Calculated properties

| Formula | Symmetry | System | Theory | Remark | Result |
|---|---|---|---|---|---|
| VSiO$_3$(001) surface | C2/c, monoclinic | film 9.9 angstroms in thickness | r²SCAN+D3(BJ)-ATM | not the ground state | largest spin moment on one atom 2.357 μB |
| Ba-Ag-Ga compound BaAgGa$_3$ | I4mm, tetragonal | neutral gallium on the silver site (GaAg), 25-site supercell, all Δμ = 0 relative to the elemental phases | r²SCAN+D4+SOC | - | formation energy -0.57 eV |
| barium silver antimonide (BaAgSb) | I4$_1$md, tetragonal | (100) slab, film 4.7 angstroms in thickness | GGA-PBEsol | - | electron affinity 1.76 eV |
| Ta-Nb compound Ta$_2$Nb | P$\bar{3}$m1, trigonal | (10$\bar{1}$0) slab, film 8.0 angstroms in thickness | WC | - | calculated band gap 0.00 eV |
| Ag$_2$PO$_4$(001) surface | Fddd, orthorhombic | film 11.8 angstroms in thickness | HSE | - | calculated band gap 0.00 eV |
| Ge$_5$Si$_2$C | Pm, monoclinic | - | r²SCAN | - | lattice constant a 6.541 Å; lattice constant b 3.785 Å; lattice constant c 6.575 Å |
| strontium zinc oxide (Sr$_2$Zn$_3$O$_5$) | Immm, orthorhombic | neutral zinc vacancy (VZn) (4-fold site), 50-site supercell, all Δμ = 0 relative to the elemental phases | r²SCAN | - | formation energy 3.35 eV |
| Cr-Pd-Ga compound CrPd$_{14}$Ga | P4/mmm, tetragonal | - | r²SCAN | - | density of states within about 0.4 eV of the Fermi level 1.181 states/eV per atom; spin polarisation near the Fermi level 21.71 %; largest spin moment on one atom 3.406 μB |
| hafnium monoxide | P$\bar{6}$2m, hexagonal | - | DFT-LDA | - | density of states within about 0.4 eV of the Fermi level 0.062 states/eV per atom |
| titanium tin oxide (Ti$_6$Sn$_2$O) | P$\bar{3}$m1, trigonal | neutral titanium vacancy (VTi), 27-site supercell, all Δμ = 0 relative to the elemental phases | r²SCAN | - | formation energy 1.48 eV |
| Au-Zn-In compound Au$_2$Zn$_2$In | P4/mbm, tetragonal | (100) slab, film 11.7 angstroms in thickness | HSE | doubtful: the k-mesh, or the interpolation on it, may be too coarse | density of states within about 0.2 eV of the Fermi level 0.331 states/eV per atom |
| 3C-SiC | F-43m | Mn substituting for Si, 1 in 16 | PET-OMat-S (machine-learned potential) | - | substitution energy 2.74 eV |
| Sr2VN3 | C2/c | Sn substituting for V, 1 in 4 | DD-RSH-CAM | - | calculated gap between filled and empty levels 0.000 eV; net spin moment of the cell 1 μB; largest spin moment on one atom 0.303 μB |
| Ca-Rh-Pt-Sn compound Ca$_2$Rh$_3$PtSn$_4$ | P$\bar{4}$m2, tetragonal | neutral platinum on the rhodium site (PtRh) (4-fold site), 30-atom supercell | BEEF-vdW | - | density of states within about 0.4 eV of the Fermi level 0.584 states/eV per atom |
| Pd-Ag-Sn compound Pd$_4$AgSn | C2/m, monoclinic | (100) slab, film 12.6 angstroms in thickness | r²SCAN | - | work function 4.43 eV |
| scandium copper oxide (ScCuO$_2$) | - | (11$\bar{2}$0) surface slab, thickness ≈ 10 Å | r²SCAN | - | ionization energy 4.29 eV |